DFT results

* Cd6S5Se (P3m1, no. 156): HSE06@PBE calculated minimum direct band gap 1.615 eV
* WMo3O12 (Pm), +2.4% biaxial strain in the (001) plane: DFT (PBEsol) calculated minimum direct band gap 2.478 eV